Computed values

dipotassium disulfide in P6$_{3}$/mmc was studied in PET-OMat-S (machine-learned potential), where its average volume per atom equals 31.0 Å3/atom.
Within N12, TiGeTe$_{4}$ in P2$_{1}$2$_{1}$2 (remark: doubtful: the cell and its end members may not have kept one structure) is found to have a mixing energy relative to GeTe$_{2}$ and TiTe$_{2}$ in the Pbcn structure of 17.82 meV/atom.
CuAl2-type Ta$_{2}$Ni in I4/mcm (-1% biaxial strain in the (100) plane) was studied in EAM (force field) (remark: without LO-TO splitting), where its maximum zone-center phonon frequency (no LO-TO splitting) equals 310 1/cm.
GaAl$_{2}$P$_{2}$Sb in I$\bar{4}$m2 (+1% biaxial strain in the (001) plane) was studied in PBEsol, where its energy difference ΔE with respect to the unstrained lattice equals 1.494 meV/atom and its mean in-plane stress (negative in compression) equals 1.064 GPa.
Ga$_{3}$Al$_{3}$P$_{4}$As$_{2}$ in P3m1 was studied in MS2 (remark: doubtful: it includes the strain energy of another functional's geometry), where its ΔH$_{f}$ equals -0.53 eV atom⁻¹.
ZrVMo in P3m1 (on the lattice of ZrNbMo) was studied in PBEsol (remark: without LO-TO splitting), where its maximum zone-center phonon frequency (no LO-TO splitting) equals 202 1/cm.
MgZnTe$_{2}$ in P$\bar{4}$m2 (+1.5% biaxial strain in the (100) plane, other dimensions held) was studied in PBEsol, where its energy difference ΔE with respect to the unstrained lattice equals 3.514 meV/atom and its mean in-plane stress (negative in compression) equals 1.422 GPa.
Within PBEsol, InCu$_{4}$Sn in F$\bar{4}$3m is found to have a crystallographic density D$_{x}$ of 9.110 g/cc, an average nearest-neighbor distance ⟨d$_{NN}$⟩ of 2.647 Å, a lattice constant a of 7.085 Å and an avg. NN distance at the In site (16 neighbors) of 2.970 Å.
Within MACE-MPA-0 (machine-learned potential), Pd$_{3}$Au in Pmm2 is found to have a ΔH$_{f}$ of -0.02 eV atom⁻¹.
Within TPSS, Al$_{3}$NP$_{2}$ in P3m1 (-3% biaxial strain in the (0001) plane, other dimensions held) is found to have a calculated minimum direct band gap of 0.192 eV.
GaRhF6 in R-3 (on the lattice of InRhF6) was studied in PBEsol, where its wavenumber of the lowest-lying optical phonon at the Brillouin zone centre (negative if imaginary) equals 107.8 1/cm.
FeIr$_{5}$ in Cmmm (+2.4% uniaxial strain along [100]) was studied in PBEsol, where its DOS within ~0.4 eV of E$_{F}$ equals 1.078 states/eV per atom, its maximum zone-centre vibrational frequency of the computational cell equals 220.8 1/cm, its max. atomic spin moment m$_{s}$ equals 2.228 μB, its energy difference ΔE with respect to the unstrained lattice equals 9.492 meV/atom and its uniaxial stress (tension positive) equals 9.304 GPa.